[GGA-PBEsol] Al6Re in Cmcm, antisite disorder, long-range order parameter 0.00, where 1 is ordered and 0 random (remark: the perfect host distorts too; the lattice partly rebuilt itself on relaxing; a cell changed shape, which a film might not allow; not fully relaxed): closest Re···Re contact = 2.44 Å, smallest separation between any rhenium atom and its nearest aluminum neighbour = 2.45 Å, closest Al···Al contact = 2.46 Å